Simulation summary

crystal	theory	distance to the closest Rh atom at the transition state for the easiest surface hop [Å]	hTS of the easiest hop (zero at the clean surface's outermost atom) [Å]	net Bader charge at the saddle point of the lowest-energy hopping path [e]	magnitude of the adatom's Hirshfeld magnetic moment (spin only) at the easiest hop's transition state [Bohr magnetons]
a single Ti adatom on Rh(111) under 3% of biaxial tension	GGA-PBEsol	2.19	1.57	1.13	0.00